Computed values

formula & space group & system & functional & result \\
\hline
trigonal Sr$_{3}$Cu$_{2}$Cd$_{2}$As$_{4}$ & P$\bar{3}$m1, no. 164 & Va$_\text{Sr}^{0}$ center, Sr-rich chemical potential, lattice site 2c, frac. coords. [0, 0, 0.26] & DFT (r2SCAN) & formation energy 3.14 eV \\
orthorhombic CsPbBr$_{3}$ & - & (100) face, Br-terminated, with Cs beneath, from the bulk band edges & r²SCAN+rVV10 & electron affinity 3.10 eV \\